ordered K₀.₇₅Rb₀.₂₅Br (Cmmm); r2SCAN+D4; hole mass (harmonic mean over directions): 1.409 m_e
B2 VRu (Pm3̄m), +3% biaxial strain parallel to (110), zero out-of-plane strain; HSE06; density of states within about 0.2 eV of the Fermi level: 1.199 states/eV per atom; mean Fermi velocity: 3.902 10⁵ m/s; energy relative to the unstrained cell: 38.57 meV/atom; mean in-plane stress, positive in tension: 14.91 GPa
YScAl₂N₄ (R3m), (101̄0) in-plane biaxial strain of -2.4%; PBEsol; energy relative to the unstrained cell: 18.11 meV/atom; mean in-plane stress, positive in tension: -11.73 GPa
KCdSbCl₆ (P312), (0001) in-plane biaxial strain of -3%; r²SCAN; lowest optical phonon at the zone centre (negative if imaginary): 37.87 cm⁻¹; mean electronic relative permittivity: 3.073; long-wavelength refractive index (mean over directions): 1.753; birefringence (extraordinary less ordinary index): -0.166
InGaPSb (P3m1); LDA; volume: 26 Å³ per atom
Ga₃GeCN₃ (Pm); HSE06; calculated band gap: 3.2 eV
Ir₅Pt₃ (P4/mmm), at 7.5 GPa; r²SCAN; volume: 14 Å³ per atom
Sc₂InGaN₄ (P2/m), (001) in-plane biaxial strain of +2.4%; r²SCAN; longest distance from Sc to its first shell of neighbours: 2.297 Å; strain normal to the (001) plane: -1.065 %
HfTiW (Imma); PBEsol; formation energy: 0.0 eV per atom
HfTiSe₂Te₂ (P3m1); rVV10; lowest optical phonon at the zone centre (negative if imaginary): 22.22 cm⁻¹
Hf₃Zr₃As₃P₂N (Cm); PBEsol; volume: 17 Å³ per atom
K₂HfH₆ (P6̄2m); PET-MAD-S 1.6 (machine-learned potential); volume: 12 Å³ per atom